Within r2SCAN meta-GGA, a Zn atom (bonded to 4 O; 2.66 Å from the defect) at interstitial H (charge -1; as H on metal; nearest metals Ga at 1.6 Å, In at 2.3 Å, Zn at 2.7 Å, Ga at 3.0 Å and Ga at 3.0 Å) in amorphous InGaZnO4 of low density (4.75 g/cm³) (remark: not checked against measurements; a learned potential made the glass; usually not the lowest form at this charge; includes a lasting rearrangement of the glass; without the cell's charged background, about 0.2 eV higher per unit of positive charge; with the core hole its sign may differ) is found to have an initial-state Zn 1s binding-energy shift (relative to its element's mean in the defect-free film) of -0.19 eV and an initial-state Zn 1s binding-energy shift (relative to the same atom without the defect) of -0.27 eV.